DFT results

compound & space group & functional & bulk modulus [GPa] \\
\hline
Ti2WB2 & P4/mbm & hybrid DFT (HSE06) & 252 \\